First-principles data

vacant O site near the boundary between non-crystalline SiO2 and non-crystalline InGaZnO4 (model 2), 6.4 Å into the amorphous InGaZnO4 from interface 2, total charge 0, reaction: the O vacancy + H2 → 2 H on its cations
functional: r2SCAN + harmonic transition-state theory
remark: one path at one site in one model; only H's modes are counted; no tunnelling; not checked against measurements
kinetic isotope effect on the reverse rate, hydrogen over deuterium (at 125 °C): 2.6
kinetic isotope effect on the reverse rate, hydrogen over deuterium (at 400 °C): 1.8

Si dangling bond with mixed back-bonding (two C, one N) near nitrided-SiO2-covered 4H-SiC(11-20), 0.6 Å into the 4H-SiC from interface 1, total charge 0, reaction: Si-H → bare Si + H on a nearby anion
functional: r2SCAN + harmonic transition-state theory
remark: one path at one site in one model; the products have a lower arrangement; only H's modes are counted; no tunnelling; the same calculation in HSE06 missed its lab check
kinetic isotope effect on the reverse rate, hydrogen over deuterium (at 125 °C): 4.3
kinetic isotope effect on the reverse rate, hydrogen over deuterium (at 400 °C): 2.5